Simulation summary

Formula; Symmetry; System; Theory; Calculated minimum vertical band gap [eV]
Al2AsSb; No. 115; -; WC; 0.611
SnMg3Te4; No. 121; -; r²SCAN; 1.839
Al2InScN4; No. 115; under 15 GPa pressure; DD-r2SCANH; 4.088
SnCdCu2STe3; No. 8; under 2 GPa pressure; HISS+SOC; 1.131
PtCa3O4; No. 139; -; HSE06; 4.000
Rb2H2S; No. 15; -; DD-RSH-CAM; 5.832
Zn3Cd3S2Se4; No. 156; -; M06-SX; 1.883
Ag2BaSe2; No. 139; -; LDA; 0.720
LiN3; No. 12; -; MN12-SX; 5.645
Cs2KZrOBr5; I4mm; -; HSE06; 4.098
ZnMg2N2; No. 139; biaxially strained by -2.4% in the (100) plane; mBJ; 1.173
orthorhombic VInO4; -; -; mTASK; 4.125